Calculated properties

| compound | symmetry | case | functional | remark | result |
|---|---|---|---|---|---|
| corundum (Al2O3) | - | complex of a Ge-for-Al substitution and a La-for-Al substitution, in the q = -1 charge state | r2SCAN | such values missed their lab check | initial-state O 1s core-level shift ΔEB with respect to the perfect crystal for the atom at 1.4 Å from the defect centre -1.07 eV; initial-state O 1s core-level shift ΔEB with respect to the perfect crystal for the atom at 1.9 Å from the defect centre -0.82 eV; initial-state O 1s core-level shift ΔEB with respect to the perfect crystal for the atom at 2.1 Å from the defect centre -0.54 eV; initial-state O 1s core-level shift ΔEB with respect to the perfect crystal for the atom at 2.5 Å from the defect centre 0.03 eV; initial-state O 1s BE shift vs. the perfect crystal (avg. of 2 atoms, 2.8 Å from defect center) -0.78 eV; initial-state O 1s core-level shift ΔEB with respect to the perfect crystal for the atom at 2.9 Å from the defect centre -0.77 eV |
| monoclinic HfO2 | P21/c | Y on Hf's site next to interstitial F, charge -2 | r2SCAN | such values missed their lab check | initial-state O 1s core-level shift ΔEB with respect to the perfect crystal for the atom at 3.1 Å from the defect centre -0.42 eV; initial-state O 1s BE shift vs. pristine bulk (one atom at 3.3 Å from the defect center, lower-valued of 2 distinct environments there) -0.57 eV; initial-state chemical shift of the oxygen 1s binding energy, referenced to the perfect lattice, for the atom with the higher value of 2 distinct kinds lying 3.3 Å from the centre of the defect -0.49 eV; initial-state O 1s core-level shift ΔEB with respect to the perfect crystal for the atom at 3.5 Å from the defect centre -0.64 eV; initial-state O 1s core-level shift ΔEB with respect to the perfect crystal for the atom at 3.6 Å from the defect centre -0.53 eV |
| cubic Y2O3 | Ia-3 | Ge on Y's site next to Ge on Y's site, charge -2, on the Y site with 6 O at 2.25 to 2.33 Å and the Y site with 6 O at 2.28 Å | r2SCAN | such values missed their lab check | initial-state O 1s core-level shift ΔEB with respect to the perfect crystal for the atom at 1.7 Å from the defect centre -0.39 eV; initial-state O 1s core-level shift ΔEB with respect to the perfect crystal for the atom at 1.9 Å from the defect centre -0.66 eV; initial-state O 1s core-level shift ΔEB with respect to the perfect crystal for the atom at 2.7 Å from the defect centre -0.29 eV; initial-state O 1s core-level shift ΔEB with respect to the perfect crystal for the atom at 3.0 Å from the defect centre -0.08 eV; initial-state O 1s core-level shift ΔEB with respect to the perfect crystal for the atom at 3.2 Å from the defect centre -1.10 eV; initial-state O 1s core-level shift ΔEB with respect to the perfect crystal for the atom at 3.4 Å from the defect centre -0.98 eV |
| baddeleyite (ZrO2) | - | complex of a C-for-O substitution and a Ti-for-Zr substitution, +2 charge state, on the oxygen site with 3 zirconium neighbors between 2.05 and 2.16 Å | r2SCAN | such values missed their lab check | initial-state O 1s core-level shift ΔEB with respect to the perfect crystal for the atom at 1.7 Å from the defect centre 1.75 eV; initial-state O 1s core-level shift ΔEB with respect to the perfect crystal for the atom at 1.8 Å from the defect centre 1.77 eV; initial-state O 1s core-level shift ΔEB with respect to the perfect crystal for the atom at 2.3 Å from the defect centre 0.69 eV; initial-state O 1s core-level shift ΔEB with respect to the perfect crystal for the atom at 2.6 Å from the defect centre 0.53 eV; initial-state O 1s core-level shift ΔEB with respect to the perfect crystal for the atom at 2.9 Å from the defect centre 0.50 eV; initial-state O 1s core-level shift ΔEB with respect to the perfect crystal for the atom at 3.1 Å from the defect centre 0.33 eV |